Computed values

[DFT (PBEsol)] ZrTiPd2Si4 (Pm): density of states within about 0.2 eV of the Fermi energy = 0.416 states/eV per atom